DFT results

Calculations on the gas-phase reaction SiCl(CH3)3 + cyclo[OSiH2OSiH2] → Si(CH3)3(OSiH2OSiH2Cl) (second reactant: a molecular model of a siloxane ring of two Si; surface modeled: silica) with transition-state theory with Eckart tunneling on CCSD(T)//ωB97X-D3(BJ) (remark: not checked against measurements) yield a log₁₀[k∞(100 °C)/(cm³ molec⁻¹ s⁻¹)] of -25.6, a log₁₀[k∞(200 °C)/(cm³ molec⁻¹ s⁻¹)] of -23.3, a log₁₀[k∞(300 °C)/(cm³ molec⁻¹ s⁻¹)] of -21.8 and a log₁₀[k∞(400 °C)/(cm³ molec⁻¹ s⁻¹)] of -20.7.
With r2SCAN-D4//ωB97X-D3(BJ), we obtain for the process SF2(g) + e⁻ → SF(g) + F⁺(g) + 2e⁻ (remark: not checked against measurements) a thermochemical reaction threshold ΔE(0 K) of 21.33 eV.
With r2SCAN+rVV10 on r2SCAN geometries, we obtain for the recoil ejection of O from the surface of α-cristobalite SiO2(101) with 4.9 F per nm² (kick 25° from the outward normal at a random open azimuth to the O atom, which has 2 O-Si bonds to the surface and lies 1.42 Å below the highest atom, 1.63 nm² cell at 0 K) (remark: not checked against measurements) a neutral O removal energy at frozen geometry of 9.56 eV.
Calculations on the second intermediate in the aqueous cleavage of the P-F bond of [PH(O)2-F]⁻ by acid hydrolysis with H3O⁺ (3 further explicit waters, etchant at 1 mol/L, associative path; at this point: adduct) with ωB97M-V/SMD//B3LYP-D4 yield a Wiberg bond index (WBI) for the P-F bond to the departing group of 0.44, an IAO atomic charge at the P centre of 1.99 e and a leaving F atom charge (IAO) of -0.65 e.
Calculations on an O atom (bonded to 2 Ga and 1 Zn at 1.86 to 2.01 Å) (the higher in coupling of 2 such) in a-InGaZnO (In:Ga:Zn = 2:2:1) (pristine, quenched model 1) with LAK on r2SCAN geometries (remark: such values missed their lab check; a learned potential made the glass) yield a C_Q(¹⁷O) of 5.65 MHz.
Calculations on a Ga atom (bonded to 5 O; to 6 O without the defect; 3.44 Å from the defect) at interstitial H (charge -1; as H on metal; nearest metals Ga at 1.6 Å, Ga at 2.0 Å, Ga at 2.4 Å, In at 3.1 Å and Ga at 3.2 Å) in a-InGaO (In:Ga = 1:5) with LAK on r2SCAN geometries (remark: such values missed their lab check; a learned potential made the glass; usually not the lowest form at this charge) yield a ⁷¹Ga QCC (C_Q) of 25.5 MHz.
Calculations on Al/Sc-terminated L12 Al3Sc(110) with a flat, clean surface ((1×1) surface cell) with r2SCAN yield an outermost interlayer spacing change (+ expansion, − contraction) of -4.0 %.
With G0W0@r2SCAN + r2SCAN relaxation energies, we obtain for Rh on Zr's site in monoclinic ZrO2 [P21/c] (remark: less sure for a partly filled d or f shell; the host's gap may be too narrow; not converged with the cell's size; not checked against measurements) an acceptor level (0/-) above Ev of 2.00 eV and a transition level (-/3-) above Ev of 4.19 eV.
With rev-vdW-DF2, we obtain for the transition state for diffusion of N into the Si-terminated C54-TiSi2(111) surface (axes a < b < c, 1.5 N atoms/nm², between its most stable site on the surface and that up to 2.15 Å deep) (remark: the clean surface is partly reconstructed) a Δr_max (host atoms) of 0.56 Å and a host-lattice strain energy of 0.80 eV.
With r2SCAN+rVV10, we obtain for an unsupported 4-cation-layer (111) slab cleaved from ferroelectric o-Hf0.5Zr0.5O2 (Pca21) (4 H2O adsorbed per side and 1 H⁺ moved to the negative side from the positive side for every 45 Å², alternately stacked Hf and Zr planes, polar direction parallel to c) (remark: not checked against measurements) an average bond length d_avg of O coordinated to 3 metal atoms at the surface with negative polarization charge of 2.13 Å, a mean QTAIM charge of O coordinated by 3 cations at the negative-polarization surface of -1.32 e, an average bond length d_avg of O coordinated to 4 metal atoms at the surface with negative polarization charge of 2.17 Å, a mean QTAIM charge of O coordinated by 4 cations at the negative-polarization surface of -1.34 e, an average cation–OH bond length for 1-fold coordinated OH on the negative polar surface of 2.19 Å and a mean q_Bader of OH bound to 1 cation (P− surface) of -0.69 e.
With optB88-vdW//rev-vdW-DF2, we obtain for Hacac adsorbed on Co/Si-terminated CoSi(100) (Hacac: acetylacetone (enol)) (remark: the same calculation in rev-vdW-DF2 missed its lab check) an adsorption energy E_ads (negative = bound) of -1.66 eV and an E_form (ref. CH4(g), H2O(g), H2(g)) of 3.57 eV.
Calculations on AlHCl2(a) → AlHCl(a) + Cl(a) on the Al-terminated (001) face of θ-CuAl2 with RPBE//rev-vdW-DF2 (remark: this method puts whole depositions too far uphill) yield a ΔrE for separately adsorbed species of -0.04 eV.
With r2SCAN on PBEsol geometries, we obtain for the prismatic ⟨a⟩ edge dislocation in Ru [P63/mmc] (b = (1/3)⟨11-20⟩, u = [0001], gliding on (1-100), periodic array of dipoles, d_core–core = 21 Å) (remark: not checked against measurements) a line energy of the dislocation, sum of core energy and elastic strain energy of 2.177 eV/Å.
Calculations on interstitial Si in RuSi [Pm-3m] with r2SCAN (remark: not checked against measurements) yield an effective defect formation energy in the stoichiometric compound at 300 °C of 6.29 eV.
With r2SCAN, we obtain for an O atom (bonded to 1 In and 2 Ga; 3.25 Å from the defect) at an O vacancy (charge +2; the missing O was bonded to 1 In, 1 Ga and 2 Zn; nearest metals In at 2.3 Å, Zn at 2.4 Å, Zn at 2.5 Å, Ga at 3.1 Å and Zn at 3.2 Å) in a-InGaZnO (In:Ga:Zn = 4:1:1) (remark: such values missed their lab check; a learned potential made the glass; includes a lasting rearrangement of the glass) a C_Q(¹⁷O) of 5.04 MHz and an asymmetry parameter of the nuclear quadrupole interaction of 0.27.
Calculations on a surface Ir atom (bonded to 9 Ir, and to Cl of the adsorbate; 1.2 Å below the adsorbate-free surface's top heavy atom; one of 3 alike) beside reacted SiMeCl3 (split into CH3Cl2Si (on Ir and O) and Cl (on Ir)) on Ir(111) with one fcc-bound O atom per four top-layer Ir atoms (2×2 periodicity) (θ = 0.98 nm⁻²) with r2SCAN ΔSCF on r2SCAN+rVV10 geometries (remark: its lab check passed, but had no case like this; other products may be lower) yield an EB(Ir 4f7/2) (EF = 0, calibrated to one experimental line) of 60.43 eV, an Ir 4f7/2 relative binding energy (substrate line set to zero) of -0.38 eV, an Ir 4f7/2 BE shift from the substrate line (initial-state part only) of -0.41 eV and a screening component of the substrate-referenced iridium 4f7/2 binding-energy shift of 0.03 eV.
With RPBE//rev-vdW-DF2, we obtain for the reaction hfac* + O* → CF3C(O)CC(CF3)O* + OH* on Rh(211) (hfac: hexafluoroacetylacetonate) (remark: not checked against measurements) a ΔrE for separately adsorbed species of 0.42 eV.
With PBEsol, we obtain for a 6-atom W cluster on θ-TaN(0001) terminated by one monolayer of NH in the next N positions (lowest-energy flat-lying configuration) (remark: an idealized termination) a shortest W-W distance in the cluster of 2.26 Å, a shortest distance to a surface N atom of 2.01 Å, a net Bader charge of the cluster of 2.05 e, a Σm_Hirshfeld over the cluster atoms (spin only) of 1.5 μB and an adhesion energy relative to the free cluster frozen in its supported geometry (positive = bound) of 4.98 eV.
Calculations on an extra La atom in amorphous Ta36Si14N50 (relaxed from the largest voids, mean over sites) with r2SCAN (remark: a learned potential made the glass) yield an electrons lost by La at its resting site (Bader analysis) of 1.81 e, a volume of the Bader basin of La at its resting site of 18.6 Å^3, a m_La at the local minimum of 0.0 μB and a distance from La to its nearest neighbor at rest of 2.41 Å.
With r2SCAN+rVV10, we obtain for the reaction MoCl5 → MoCl4* + Cl* at a full inhibitor layer of acetylacetone (enol) (bound by Hacac → C5H7O2* + ½ H2; 3.3 per nm²) on clean molybdenum (110) surface (surface cell area 1.54 nm²) (remark: not checked against measurements; the top may be a constrained point on the way into the layer) an ETS relative to the separated reactants of -0.92 eV.
With HSE06 on r2SCAN geometries, we obtain for a Zn atom (neighbours O at 1.93, 1.98, 2.00 and 2.02 Å; nearest metal In at 2.99 Å; 2.81 Å from the defect) at interstitial H (charge +1; as a hydroxyl; nearest metals Zn at 2.6 Å, In at 2.6 Å, In at 2.8 Å, Zn at 2.8 Å and Ga at 3.0 Å) in a-InGaZnO (In:Ga:Zn = 1:1:2) (remark: such values missed their lab check; a learned potential made the glass) a nuclear quadrupole coupling constant C_Q of ⁶⁷Zn of 27.6 MHz and an asymmetry parameter of the nuclear quadrupole interaction of 0.33.
With PBEsol ΔSCF on HSE06 geometries, we obtain for an Al atom (bonded to 3 O at 1.77 to 2.01 Å; 1.6 Å from the defect's centre; 3.7 Å into the amorphous Al2O3 from the interface) at an O vacancy (charge 0; 5.1 Å into the amorphous Al2O3 from the interface) in a stack of a-Al2O3-coated a-InGaZnO4 (remark: atoms' shifts narrowly missed their lab check; one small model of the interface; the frozen core made Al's shifts 12% off in test molecules) an Al 2p chemical shift relative to the same atom in the absence of the defect of -0.81 eV, an initial-state contribution to the Al 2p core-level shift relative to the same atom without the defect of -0.06 eV and a final-state contribution to the Al 2p core-level shift relative to the same atom without the defect of -0.75 eV.
With PBEsol with spin–orbit coupling + Landauer transport, we obtain for the rock-salt TaC(001) / fcc Cu(111) junction (listed from the bottom up, matched at 5:9 surface cells, strained by up to 1%, each crystal's close-packed rows turned from the last one's by 16°) (remark: the same calculation in r2SCAN missed its lab check on sharp joins of pure metals; an idealized interface) a Sharvin-corrected specific resistance of 1.38 fΩ m², an average reflection probability for electrons incident from the lower TaC of 55.0 %, an average reflection probability R for electrons incident from the upper Cu side of 62.0 % and a G/A (Landauer) of 0.4226 ×10¹⁵ S/m².
With r2SCAN, we obtain for the Σ5 (310)[001] symmetric tilt GB in CsCl-type NiAl with Co on Ni sites (solute concentration per unit boundary area: 1.29 nm⁻²) (remark: the solute's site lies off the boundary plane; the functionals differ on the solute's moment) a Co impurity moment of 1.15 μB.